DFT results

vdW-DF2 run on Ge1 Te3 Ti1, freestanding sheet finished: density of states within about 0.4 eV of the Fermi level = 0.788 states/eV per atom, spin polarisation near the Fermi level = 40.84 %, largest spin moment on one atom = 0.422 μB
PBEsol run on Ag2CuGa2 in I4mm (remark: doubtful: it relaxed to a cell whose proportions differ from the given one's by over 8%) finished: density of states within about 0.4 eV of the Fermi level = 0.308 states/eV per atom
r²SCAN run on Pd5 Si1 in Cmcm, orthorhombic, neutral Pd vacancy defect (VPd) (next to 10 Pd and 3 Si), 36-atom supercell finished: density of states within about 0.4 eV of the Fermi level = 0.668 states/eV per atom
AM05 run on Co8 Ni3 Rh5 in P3m1, trigonal finished: density of states within about 0.4 eV of the Fermi level = 1.210 states/eV per atom, spin polarisation near the Fermi level = -26.27 %, largest spin moment on one atom = 1.772 μB
r²SCAN run on Bi2 Hf3 Mn1 Sc3 in P-62m, hexagonal, neutral Bi vacancy defect (VBi), 27-atom supercell finished: density of states within about 0.4 eV of the Fermi level = 0.773 states/eV per atom, spin polarisation near the Fermi level = 20.81 %, net spin moment of the cell = 7.525 μB, largest spin moment on one atom = 2.379 μB
r²SCAN run on Bi2 Mn1 O8 Pd3 in P-1, triclinic, Pb substituting for Bi (PbBi), substitution level 1/4 finished: density of states within about 0.4 eV of the Fermi level = 0.099 states/eV per atom, spin polarisation near the Fermi level = 6.75 %, net spin moment of the cell = 5.855 μB, largest spin moment on one atom = 2.649 μB
PBEsol run on Al1 N3 Zr4 in P63/mmc, hexagonal, C substituting for N (CN) (site 1 of 2), substitution level 1/18 finished: density of states within about 0.4 eV of the Fermi level = 0.243 states/eV per atom
PBEsol run on Nb1 W2 in Fd-3m, cubic, Sc substituting for Nb (ScNb), substitution level 1/8 finished: density of states within about 0.4 eV of the Fermi level = 0.817 states/eV per atom
r²SCAN+rVV10 run on BeCu in Pm-3m, Fe substituting for Be, 1 in 16 finished: density of states within about 0.4 eV of the Fermi level = 0.288 states/eV per atom, spin polarisation near the Fermi level = -13.46 %, net spin moment of the cell = 2.45 μB, largest spin moment on one atom = 2.735 μB
LDA run on Te6 Zr5 in P-3m1, trigonal, S substituting for Te (STe) (site 3 of 3), substitution level 1/18 finished: density of states within about 0.4 eV of the Fermi level = 0.619 states/eV per atom
mBEEF run on IrPt4Pd3 in C2/m, neutral Pd vacancy (next to 4 Pd and 8 Pt), 32-atom cell finished: density of states within about 0.4 eV of the Fermi level = 1.353 states/eV per atom
HSE06 run on Pt1 Ru1 W2 in I4/mmm, tetragonal, neutral Pt vacancy defect (VPt), 32-atom supercell finished: density of states within about 0.4 eV of the Fermi level = 0.406 states/eV per atom
N12 run on N1 Sc2 Sn1 Ti1 in P4/mmm, tetragonal finished: density of states within about 0.4 eV of the Fermi level = 0.846 states/eV per atom
optB88-vdW run on Cd1 Pb3 Sn2 Te6 in Pm, monoclinic, neutral Sn vacancy defect (VSn) (site 2 of 2), 24-atom supercell finished: density of states within about 0.4 eV of the Fermi level = 0.281 states/eV per atom
r²SCAN run on Ru2Ni in Cmcm, Co substituting for Ni, 1 in 12 finished: density of states within about 0.4 eV of the Fermi level = 1.055 states/eV per atom
PBEsol run on C4 Ge5 Si7 in P1, triclinic, neutral Ge vacancy defect (VGe) (site 4 of 5), 32-atom supercell finished: density of states within about 0.4 eV of the Fermi level = 0.177 states/eV per atom
r²SCAN run on Ge3 Hf3 Ta2 in P63/mcm, hexagonal, neutral Ne interstitial (Ne_i), 32-atom supercell finished: density of states within about 0.4 eV of the Fermi level = 0.479 states/eV per atom
HSE06 run on Mg7 Sc1 in Fm-3m, cubic finished: density of states within about 0.4 eV of the Fermi level = 0.603 states/eV per atom
HSE06 run on Ga1 N2 Ti4 in Cmcm, orthorhombic, O substituting for N (ON), dopant: O, 25% finished: density of states within about 0.4 eV of the Fermi level = 0.348 states/eV per atom
vdW-DF2 run on LaRhSi in P213, Ga substituting for Si, 1 in 8 finished: density of states within about 0.4 eV of the Fermi level = 0.553 states/eV per atom
r²SCAN+SOC run on Ag6 In1 Sn1 in P-6m2, hexagonal, Ga substituting for Sn (GaSn), substitution level 1/6 finished: density of states within about 0.4 eV of the Fermi level = 0.279 states/eV per atom
r²SCAN run on B2 C2 Lu1 in P4/mbm, tetragonal, N substituting for C (NC), dopant: N, 12.5% finished: density of states within about 0.4 eV of the Fermi level = 0.171 states/eV per atom
HSE06 run on Mo4 P6 Ta1 W1 in P1, triclinic, neutral P vacancy defect (VP) (site 1 of 2), 36-atom supercell finished: density of states within about 0.4 eV of the Fermi level = 0.419 states/eV per atom
r²SCAN run on MnCu2Al Heusler alloy, Si substituting for Al (SiAl), dopant: Si, 12.5% finished: density of states within about 0.4 eV of the Fermi level = 0.307 states/eV per atom, spin polarisation near the Fermi level = -10.57 %, net spin moment of the cell = 30.22 μB, largest spin moment on one atom = 3.854 μB